Simulation summary

monoclinic Al3GaN4 (Cm) by DFT-PBEsol -> electron effective mass m* 0.27 m_e
SnSSe, nanosheet by DFT-PBE -> electron effective mass m* 0.35 m_e
monoclinic Rb4Si2GeCS2 (Cm), +1.6% [100] uniaxial strain by PBE+D3 -> electron effective mass m* 0.26 m_e
orthorhombic Ge3Si7 (Imm2), (001) plane strained biaxially by -1.6% by GFN1-xTB (tight binding) (remark: doubtful: the gap is so narrow that the bands may be inverted) -> electron effective mass m* 0.40 m_e